First-principles data

Formula  Symmetry  System  Method  Remark  Result
AlWBa2O6  Fm-3m, #225  -  LDA  -  E_form -3.23 eV/atom
MgScIrSn  F-43m  -  MS0  -  directionally averaged hole effective mass (harmonic mean) 0.393 m_e
Pd2Au3  I4/mmm, #139  -  r²SCAN  doubtful  density of states N(E) averaged over approximately E_F ± 0.2 eV 0.424 states/eV per atom
NiCo3  Pm-3m, #221  P = 4.5 GPa  r²SCAN  -  a-axis lattice constant 3.475 Å; calculated density 9.317 g/cm³; mean nearest-neighbour distance 2.457 Å; minimum distance from Co to its nearest neighbors 2.457 Å; longest Co–neighbour distance in the first coordination sphere 2.457 Å; change in cell volume -1.919 %